{"formula": "Sn3Si5", "sg": "Pm", "xc": "DFT (r2SCAN)", "volume per atom [A^3/atom]": 25.1}
{"formula": "hexagonal Co6MoAl", "sg": "P-6m2, #187", "case": "biaxial ε_∥ = +1.6%, (11-20) plane", "xc": "EAM (force field)", "volume per atom [A^3/atom]": 12.5}